Relaxed structures from a DFT study of interstitial H next to interstitial H in LaAlO3 (R-3c)

They can include metastable forms, forms that only their symmetry keeps from distorting, and reference structures, such as a clean host or a free molecule. Many lattices were held, and may come from another functional. Learned potentials proposed many of the starting structures, and made any amorphous part.

A supercell with the defect (16 Al, 2 H, 16 La and 48 O atoms), relaxed in r2SCAN:
82
Lattice="0 -6.1994 8.7408 -5.3688 3.0997 8.7408 -5.3688 -3.0997 -8.7408" pbc="T T T"
La -5.369 -3.308 -5.589
H -5.632 -1.708 -4.15
O -6.801 -2.506 -3.293
O -3.895 -2.52 -3.253
O -5.364 -4.769 -3.133
Al -5.36 -3.107 -2.182
O -5.372 -1.43 -1.254
La -5.367 -6.189 -1.082
La -8.039 -1.56 -1.107
La -2.699 -1.562 -1.106
O -6.714 -3.76 -1.011
O -4.061 -3.782 -0.973
Al -8.038 -4.647 0.002
Al -2.7 -4.65 0.004
Al -5.369 0.004 0.018
O -6.676 -5.515 0.979
O -4.024 -5.537 1.017
O -9.394 -0.895 1.018
O -6.702 -0.887 1.016
O -4.007 -0.875 0.99
O -1.315 -0.911 1.041
La -5.371 -3.108 1.087
O -8.044 -3.208 1.241
O -2.685 -3.21 1.244
O -5.366 -7.867 1.26
Al -5.377 -6.189 2.188
Al -8.032 -1.559 2.176
Al -2.706 -1.559 2.176
O -5.374 -4.528 3.139
O -8.068 0.101 3.125
O -2.68 0.101 3.122
O -6.842 -6.777 3.259
O -3.937 -6.791 3.299
La -8.059 -4.654 3.281
La -2.682 -4.655 3.281
O -9.402 -2.245 3.338
O -4.044 -2.194 3.339
La -5.367 0.018 3.288
O -1.362 -2.251 3.366
O -6.72 -2.205 3.365
H -5.105 -7.589 4.154
Al -5.369 -3.064 4.359
Al -8.049 1.546 4.38
O -9.386 -3.992 5.383
O -6.704 -3.952 5.409
O -1.325 -4.003 5.408
O -4.007 -3.946 5.381
O -6.666 0.687 5.361
O -4.025 0.669 5.395
La -8.048 -1.543 5.466
La -2.687 -1.542 5.466
O -8.038 -6.298 5.622
O -2.688 -6.299 5.625
La -5.369 -5.99 5.595
O -5.363 -1.645 5.616
Al -5.367 0.01 6.548
Al -8.074 -4.638 6.571
Al -2.663 -4.638 6.571
O -8.063 -2.989 7.506
O -2.684 -2.987 7.503
O -5.371 1.656 7.502
O -9.405 -5.31 7.731
O -6.712 -5.302 7.729
O -4.054 -5.286 7.706
La -5.368 -3.062 7.676
O -6.73 -0.659 7.709
O -4.043 -0.675 7.741
O -1.362 -5.322 7.757
O -6.695 -2.423 9.747
O -4.007 -2.439 9.778
La -5.369 -0.037 9.812
La -8.067 -4.638 9.853
La -2.669 -4.635 9.853
O -5.367 -4.753 9.986
Al -5.371 -3.108 10.94
O -5.374 -1.452 11.871
O -6.712 -3.766 12.093
O -4.071 -3.785 12.127
Al -2.689 -4.644 13.107
Al -5.369 -0.033 13.129
La -5.371 -3.115 14.2
Al -5.369 -3.102 17.47

A supercell with the defect (16 Al, 2 H, 16 La and 48 O atoms), relaxed in HSE06:
82
Lattice="0 -6.1994 8.7408 -5.3688 3.0997 8.7408 -5.3688 -3.0997 -8.7408" pbc="T T T"
La -5.371 -3.315 -5.589
Al -2.682 -1.554 -4.361
H -5.633 -1.708 -4.15
O -6.8 -2.539 -3.316
O -3.894 -2.543 -3.266
O -5.357 -4.794 -3.101
Al -5.36 -3.109 -2.185
O -5.377 -1.407 -1.29
La -5.365 -6.191 -1.079
La -8.037 -1.564 -1.106
La -2.702 -1.567 -1.106
O -4.064 -3.755 -0.952
O -6.715 -3.736 -0.996
Al -8.036 -4.647 0.002
Al -2.702 -4.65 0.004
Al -5.369 0.005 0.016
O -4.023 -5.56 1.003
O -6.674 -5.542 0.958
O -9.396 -0.923 1.003
O -6.701 -0.909 0.998
O -4.005 -0.901 0.964
O -1.31 -0.935 1.034
La -5.373 -3.105 1.085
O -5.36 -7.89 1.296
O -8.037 -3.23 1.272
O -2.681 -3.232 1.274
Al -5.378 -6.187 2.191
Al -8.032 -1.559 2.175
Al -2.707 -1.56 2.174
O -5.381 -4.503 3.107
O -8.076 0.124 3.093
O -2.686 0.123 3.089
O -6.844 -6.754 3.272
O -3.937 -6.758 3.322
La -8.062 -4.654 3.284
La -2.679 -4.655 3.284
La -5.366 0.019 3.29
O -9.401 -2.23 3.353
O -6.721 -2.174 3.383
O -4.048 -2.168 3.35
O -1.366 -2.231 3.388
H -5.107 -7.587 4.154
Al -5.369 -3.061 4.356
O -6.665 0.662 5.341
O -9.386 -4.024 5.364
O -6.705 -3.967 5.395
O -4.002 -3.966 5.359
O -1.321 -4.03 5.397
O -4.025 0.649 5.381
La -8.044 -1.543 5.463
La -2.69 -1.542 5.463
La -5.367 -5.983 5.595
O -5.358 -1.666 5.647
O -8.03 -6.321 5.654
O -2.683 -6.321 5.658
Al -5.367 0.011 6.548
Al -8.075 -4.638 6.572
Al -2.662 -4.638 6.573
O -8.07 -2.967 7.475
O -2.687 -2.965 7.473
O -5.377 1.677 7.472
O -9.405 -5.289 7.749
O -6.71 -5.274 7.745
O -4.059 -5.262 7.713
La -5.367 -3.062 7.679
O -6.732 -0.639 7.723
O -1.364 -5.296 7.782
O -4.044 -0.651 7.76
Al -5.369 3.096 8.731
O -6.694 -2.447 9.728
O -4.005 -2.46 9.765
La -5.371 -0.036 9.809
La -8.07 -4.634 9.853
La -2.667 -4.631 9.853
O -5.361 -4.776 10.016
Al -5.371 -3.108 10.94
O -5.379 -1.432 11.841
O -4.072 -3.76 12.147
O -6.713 -3.746 12.107
Al -2.687 -4.644 13.107
Al -5.368 -0.036 13.132
La -5.372 -3.116 14.198

A supercell with the defect (16 Al, 2 H, 16 La and 48 O atoms), relaxed in PBEsol:
82
Lattice="0 -6.1994 8.7408 -5.3688 3.0997 8.7408 -5.3688 -3.0997 -8.7408" pbc="T T T"
La -5.369 -3.312 -5.583
Al -2.682 -1.554 -4.36
H -5.642 -1.715 -4.14
O -3.893 -2.553 -3.273
O -6.8 -2.548 -3.323
O -5.357 -4.801 -3.091
Al -5.36 -3.11 -2.185
O -5.378 -1.402 -1.299
La -5.365 -6.193 -1.079
La -8.039 -1.564 -1.103
La -2.701 -1.568 -1.103
O -6.715 -3.728 -0.992
O -4.063 -3.746 -0.947
Al -8.038 -4.647 0.002
Al -2.7 -4.65 0.005
Al -5.369 0.005 0.013
O -6.675 -5.551 0.953
O -4.023 -5.569 0.998
O -9.399 -0.933 0.999
O -6.705 -0.914 0.99
O -4.007 -0.911 0.96
O -1.312 -0.941 1.026
La -5.373 -3.104 1.085
O -5.359 -7.896 1.306
O -8.036 -3.236 1.281
O -2.68 -3.238 1.283
Al -5.378 -6.187 2.191
Al -8.033 -1.558 2.176
Al -2.706 -1.558 2.174
O -5.381 -4.496 3.097
O -8.078 0.132 3.082
O -2.686 0.131 3.08
O -6.844 -6.744 3.28
O -3.937 -6.748 3.33
La -8.064 -4.652 3.285
La -2.676 -4.652 3.285
La -5.365 0.019 3.29
O -9.397 -2.225 3.361
O -6.717 -2.162 3.386
O -4.046 -2.16 3.358
O -1.366 -2.225 3.392
H -5.097 -7.58 4.144
Al -5.369 -3.062 4.356
O -6.666 0.652 5.335
O -9.39 -4.035 5.361
O -6.71 -3.972 5.386
O -4.002 -3.973 5.355
O -1.323 -4.037 5.389
O -4.024 0.64 5.375
La -8.043 -1.545 5.462
La -2.692 -1.545 5.462
La -5.369 -5.986 5.589
O -8.03 -6.329 5.664
O -2.682 -6.328 5.668
O -5.357 -1.675 5.659
Al -5.367 0.009 6.549
Al -8.074 -4.64 6.571
Al -2.663 -4.639 6.573
O -8.07 -2.961 7.466
O -2.689 -2.959 7.464
O -5.378 1.684 7.462
O -6.707 -5.264 7.748
O -4.056 -5.257 7.721
La -5.367 -3.064 7.679
O -6.732 -0.631 7.729
O -9.402 -5.283 7.757
O -1.362 -5.286 7.787
O -4.043 -0.642 7.766
Al -5.369 3.097 8.734
O -6.695 -2.456 9.722
La -8.068 -4.633 9.85
O -4.006 -2.467 9.76
La -5.371 -0.034 9.809
La -2.668 -4.63 9.85
O -5.36 -4.782 10.025
Al -5.371 -3.107 10.939
O -5.38 -1.423 11.83
O -6.714 -3.738 12.113
O -4.071 -3.751 12.153
Al -2.687 -4.643 13.107
Al -5.368 -0.035 13.132
La -5.372 -3.116 14.197

A supercell with the defect (16 Al, 2 H, 16 La and 48 O atoms), relaxed in RPBE:
82
Lattice="0 -6.1994 8.7408 -5.3688 3.0997 8.7408 -5.3688 -3.0997 -8.7408" pbc="T T T"
La -5.369 -3.308 -5.58
Al -2.683 -1.554 -4.361
H -5.634 -1.71 -4.146
O -6.799 -2.539 -3.319
O -3.898 -2.546 -3.273
O -5.359 -4.794 -3.1
Al -5.36 -3.108 -2.185
O -5.376 -1.406 -1.293
La -5.366 -6.192 -1.081
La -8.04 -1.562 -1.103
La -2.7 -1.565 -1.104
O -4.061 -3.753 -0.955
O -6.714 -3.735 -0.996
Al -8.038 -4.647 0.002
Al -2.7 -4.65 0.004
Al -5.369 0.005 0.013
O -4.024 -5.562 1.002
O -6.676 -5.544 0.96
O -9.397 -0.925 1.001
O -6.704 -0.908 0.996
O -4.008 -0.903 0.967
O -1.315 -0.935 1.027
La -5.372 -3.105 1.087
O -5.362 -7.891 1.299
O -8.038 -3.23 1.273
O -2.682 -3.232 1.275
Al -5.378 -6.188 2.191
Al -8.033 -1.558 2.176
Al -2.705 -1.558 2.175
O -5.379 -4.503 3.107
O -8.076 0.126 3.091
O -2.682 0.125 3.088
O -6.84 -6.751 3.28
O -3.939 -6.757 3.324
La -8.063 -4.652 3.283
La -2.677 -4.652 3.283
La -5.366 0.018 3.289
O -9.397 -2.23 3.356
O -6.718 -2.172 3.381
O -4.045 -2.168 3.354
O -1.366 -2.232 3.386
H -5.105 -7.586 4.151
Al -5.369 -3.063 4.357
O -6.668 0.66 5.342
O -9.389 -4.025 5.366
O -6.709 -3.967 5.391
O -4.003 -3.965 5.361
O -1.323 -4.03 5.393
O -4.024 0.647 5.379
La -8.044 -1.545 5.464
La -2.692 -1.546 5.464
La -5.369 -5.989 5.585
O -5.359 -1.668 5.65
O -8.03 -6.323 5.656
O -2.687 -6.323 5.659
Al -5.367 0.01 6.549
Al -8.073 -4.64 6.571
Al -2.664 -4.639 6.572
O -8.068 -2.967 7.474
O -2.686 -2.965 7.472
O -5.376 1.678 7.471
O -6.71 -5.272 7.746
O -4.054 -5.262 7.721
La -5.368 -3.064 7.677
O -6.731 -0.637 7.725
O -9.403 -5.289 7.751
O -1.361 -5.295 7.78
O -4.042 -0.649 7.759
Al -5.369 3.097 8.734
O -6.696 -2.449 9.728
O -4.007 -2.461 9.763
La -5.37 -0.034 9.81
La -8.067 -4.635 9.85
La -2.669 -4.632 9.85
O -5.362 -4.776 10.017
Al -5.371 -3.107 10.939
O -5.378 -1.429 11.838
O -4.07 -3.758 12.146
O -6.713 -3.744 12.109
Al -2.686 -4.643 13.107
Al -5.368 -0.035 13.131
La -5.372 -3.116 14.2
